DFT results

ThIrSb (space group Pnma) by r²SCAN (remark: without scattering by electrons; metallic, and in good metals electrons carry most of the heat; the lattice part leaves out scattering by electrons, so may be too high) -> κ_L along a at room temperature (BTE, r2SCAN) 1.21 W/m-K, κ_lat,b (300 K, BTE, r2SCAN) 1.88 W/m-K, lattice thermal conductivity along [001] at room temperature obtained by solving the BTE with r2SCAN force constants 1.50 W/m-K, isotropic average of the lattice thermal conductivity tensor at room temperature without isotopic disorder (phonon Boltzmann equation, r2SCAN meta-GGA) 1.53 W/m-K, κ_L along the highest-κ direction at room temperature (r2SCAN, BTE) 1.88 W/m-K
MgHg2CdTe4 (space group No. 121) by r2SCAN+rVV10 -> κ_L along a at room temperature (BTE, r2SCAN) 0.74 W/m-K, κ_lat,b (300 K, BTE, r2SCAN) 0.74 W/m-K, lattice thermal conductivity along [001] at room temperature obtained by solving the BTE with r2SCAN force constants 0.52 W/m-K, phonon mean free path at 50% cumulative lattice thermal conductivity at room temperature (BTE, r2SCAN) 9.4 nm, isotropic average of the lattice thermal conductivity tensor at room temperature without isotopic disorder (phonon Boltzmann equation, r2SCAN meta-GGA) 0.67 W/m-K, relative weight of four-phonon processes in the scattering of heat-conducting phonons at room temperature (r2SCAN Boltzmann transport) 38.3 %
β-platinous iodide (space group No. 14) by r2SCAN+rVV10 -> κ_L along a at room temperature (BTE, r2SCAN) 0.93 W/m-K, κ_lat,b (300 K, BTE, r2SCAN) 1.42 W/m-K, lattice thermal conductivity along [001] at room temperature obtained by solving the BTE with r2SCAN force constants 1.99 W/m-K, phonon mean free path at 50% cumulative lattice thermal conductivity at room temperature (BTE, r2SCAN) 28.3 nm, isotropic average of the lattice thermal conductivity tensor at room temperature without isotopic disorder (phonon Boltzmann equation, r2SCAN meta-GGA) 1.43 W/m-K, relative weight of four-phonon processes in the scattering of heat-conducting phonons at room temperature (r2SCAN Boltzmann transport) 9.7 %
Hf2ZrN4 (space group No. 63) by r²SCAN -> κ_L along a at room temperature (BTE, r2SCAN) 19.88 W/m-K, κ_lat,b (300 K, BTE, r2SCAN) 9.94 W/m-K, lattice thermal conductivity along [001] at room temperature obtained by solving the BTE with r2SCAN force constants 8.42 W/m-K, phonon mean free path at 50% cumulative lattice thermal conductivity at room temperature (BTE, r2SCAN) 18.7 nm, isotropic average of the lattice thermal conductivity tensor at room temperature without isotopic disorder (phonon Boltzmann equation, r2SCAN meta-GGA) 12.90 W/m-K, relative weight of four-phonon processes in the scattering of heat-conducting phonons at room temperature (r2SCAN Boltzmann transport) 10.2 %
RhGeTe (space group No. 61) by r²SCAN -> κ_L along a at room temperature (BTE, r2SCAN) 13.84 W/m-K, κ_lat,b (300 K, BTE, r2SCAN) 11.59 W/m-K, lattice thermal conductivity along [001] at room temperature obtained by solving the BTE with r2SCAN force constants 9.19 W/m-K, phonon mean free path at 50% cumulative lattice thermal conductivity at room temperature (BTE, r2SCAN) 66.5 nm, isotropic average of the lattice thermal conductivity tensor at room temperature without isotopic disorder (phonon Boltzmann equation, r2SCAN meta-GGA) 12.32 W/m-K, relative weight of four-phonon processes in the scattering of heat-conducting phonons at room temperature (r2SCAN Boltzmann transport) 3.4 %
VS3 (space group P21/m) by r2SCAN+rVV10 (remark: without scattering by spins) -> κ_L along a at room temperature (BTE, r2SCAN) 9.26 W/m-K, κ_lat,b (300 K, BTE, r2SCAN) 13.22 W/m-K, lattice thermal conductivity along [001] at room temperature obtained by solving the BTE with r2SCAN force constants 1.36 W/m-K, isotropic average of the lattice thermal conductivity tensor at room temperature without isotopic disorder (phonon Boltzmann equation, r2SCAN meta-GGA) 7.95 W/m-K, κ_L along the highest-κ direction at room temperature (r2SCAN, BTE) 13.22 W/m-K
Lu4HfGe2O12 (space group No. 59) by r²SCAN -> κ_L along a at room temperature (BTE, r2SCAN) 11.85 W/m-K, κ_lat,b (300 K, BTE, r2SCAN) 14.15 W/m-K, lattice thermal conductivity along [001] at room temperature obtained by solving the BTE with r2SCAN force constants 12.49 W/m-K, phonon mean free path at 50% cumulative lattice thermal conductivity at room temperature (BTE, r2SCAN) 94.3 nm, isotropic average of the lattice thermal conductivity tensor at room temperature without isotopic disorder (phonon Boltzmann equation, r2SCAN meta-GGA) 13.08 W/m-K, relative weight of four-phonon processes in the scattering of heat-conducting phonons at room temperature (r2SCAN Boltzmann transport) 2.9 %
Mg3H4O (space group Cmcm) by r2SCAN+rVV10 -> κ_L along a at room temperature (BTE, r2SCAN) 15.86 W/m-K, κ_lat,b (300 K, BTE, r2SCAN) 10.28 W/m-K, lattice thermal conductivity along [001] at room temperature obtained by solving the BTE with r2SCAN force constants 21.41 W/m-K, phonon mean free path at 50% cumulative lattice thermal conductivity at room temperature (BTE, r2SCAN) 65.6 nm, isotropic average of the lattice thermal conductivity tensor at room temperature without isotopic disorder (phonon Boltzmann equation, r2SCAN meta-GGA) 16.41 W/m-K, relative weight of four-phonon processes in the scattering of heat-conducting phonons at room temperature (r2SCAN Boltzmann transport) 7.0 %
Cs4BiSb3 (space group No. 4) by r²SCAN -> κ_L along a at room temperature (BTE, r2SCAN) 0.18 W/m-K, κ_lat,b (300 K, BTE, r2SCAN) 0.37 W/m-K, lattice thermal conductivity along [001] at room temperature obtained by solving the BTE with r2SCAN force constants 0.20 W/m-K, phonon mean free path at 50% cumulative lattice thermal conductivity at room temperature (BTE, r2SCAN) 7.5 nm, isotropic average of the lattice thermal conductivity tensor at room temperature without isotopic disorder (phonon Boltzmann equation, r2SCAN meta-GGA) 0.25 W/m-K, relative weight of four-phonon processes in the scattering of heat-conducting phonons at room temperature (r2SCAN Boltzmann transport) 13.0 %
ErSCl (space group No. 59) by r2SCAN+rVV10 -> κ_L along a at room temperature (BTE, r2SCAN) 8.56 W/m-K, κ_lat,b (300 K, BTE, r2SCAN) 7.15 W/m-K, lattice thermal conductivity along [001] at room temperature obtained by solving the BTE with r2SCAN force constants 0.91 W/m-K, phonon mean free path at 50% cumulative lattice thermal conductivity at room temperature (BTE, r2SCAN) 34.7 nm, isotropic average of the lattice thermal conductivity tensor at room temperature without isotopic disorder (phonon Boltzmann equation, r2SCAN meta-GGA) 5.62 W/m-K, relative weight of four-phonon processes in the scattering of heat-conducting phonons at room temperature (r2SCAN Boltzmann transport) 19.0 %
In6MoO12 (space group No. 148) by r²SCAN -> κ_L along a at room temperature (BTE, r2SCAN) 2.07 W/m-K, κ_lat,b (300 K, BTE, r2SCAN) 2.07 W/m-K, lattice thermal conductivity along [001] at room temperature obtained by solving the BTE with r2SCAN force constants 2.48 W/m-K, phonon mean free path at 50% cumulative lattice thermal conductivity at room temperature (BTE, r2SCAN) 12.9 nm, isotropic average of the lattice thermal conductivity tensor at room temperature without isotopic disorder (phonon Boltzmann equation, r2SCAN meta-GGA) 2.21 W/m-K, relative weight of four-phonon processes in the scattering of heat-conducting phonons at room temperature (r2SCAN Boltzmann transport) 11.0 %
CoRu3Sb9Te3 (space group No. 146) by r²SCAN -> κ_L along a at room temperature (BTE, r2SCAN) 9.59 W/m-K, κ_lat,b (300 K, BTE, r2SCAN) 9.59 W/m-K, lattice thermal conductivity along [001] at room temperature obtained by solving the BTE with r2SCAN force constants 10.83 W/m-K, phonon mean free path at 50% cumulative lattice thermal conductivity at room temperature (BTE, r2SCAN) 184.9 nm, isotropic average of the lattice thermal conductivity tensor at room temperature without isotopic disorder (phonon Boltzmann equation, r2SCAN meta-GGA) 10.18 W/m-K, relative weight of four-phonon processes in the scattering of heat-conducting phonons at room temperature (r2SCAN Boltzmann transport) 2.7 %